Computed values

[PET-OMAD-S+D3(BJ) (machine-learned potential)] CH₃F₂NOS in P1̄, at 1 GPa: lowest optical phonon at the zone centre (negative if imaginary) = 64.63 cm⁻¹
[SevenNet-0 (machine-learned potential)] ZrTeF₂ in Pmmn: lowest optical phonon at the zone centre (negative if imaginary) = -52.57 cm⁻¹
[vdW-DF3-opt2] Ca₂PbI₆ in P3̄1m: lowest optical phonon at the zone centre (negative if imaginary) = 23.78 cm⁻¹
[PET-MAD-S 1.6 (machine-learned potential)] Al₆Sb₅As in Cm: lowest optical phonon at the zone centre (negative if imaginary) = 50.09 cm⁻¹
[DFT-PBEsol] MgZn₂O₃ in P3m1, +2.4% uniaxial strain along [11-20]: lowest optical phonon at the zone centre (negative if imaginary) = 54.81 cm⁻¹
[DFT-PBEsol] RuPd₃ in Pm3̄m: lowest optical phonon at the zone centre (negative if imaginary) = 162.9 cm⁻¹
[DFT-PBEsol] VTiAs₂ in Pmc2₁: lowest optical phonon at the zone centre (negative if imaginary) = 114.9 cm⁻¹
[DFT-PBEsol] Ni₅Ag₂Sb in I4/mmm: lowest optical phonon at the zone centre (negative if imaginary) = 102.9 cm⁻¹
[MACE-MPA-0 (machine-learned potential)] LaCuNiGe2 in I-4m2: lowest optical phonon at the zone centre (negative if imaginary) = 38.88 cm⁻¹
[PET-OMat-S (machine-learned potential)] ordered Cd₀.₇₅Zn₀.₂₅Se₀.₅Te₀.₅ in R3m: lowest optical phonon at the zone centre (negative if imaginary) = 25.91 cm⁻¹
[PET-OMAD-S+D3(BJ) (machine-learned potential)] C₄H₅N₃O₅ in P1̄: lowest optical phonon at the zone centre (negative if imaginary) = 73.54 cm⁻¹
[DFT-PBEsol] ordered HgS₀.₂₅Se₀.₅Te₀.₂₅ in P4mm: lowest optical phonon at the zone centre (negative if imaginary) = 24.50 cm⁻¹
[PET-MAD-S 1.6+D3(BJ) (machine-learned potential)] C₁₁H₁₅CuCl₂N₂O₂ in P1, at 4 GPa: lowest optical phonon at the zone centre (negative if imaginary) = 49.85 cm⁻¹
[EAM (force field)] Pd6Au5Ag in P2/m: lowest optical phonon at the zone centre (negative if imaginary) = 55.88 cm⁻¹
[SevenNet-0 (machine-learned potential)] PdAuSn₆ in R3̄: lowest optical phonon at the zone centre (negative if imaginary) = 31.65 cm⁻¹
[MACE-MPA-0+D3(BJ) (machine-learned potential)] CdAl₂GeO₆ in P3̄m1: lowest optical phonon at the zone centre (negative if imaginary) = 65.81 cm⁻¹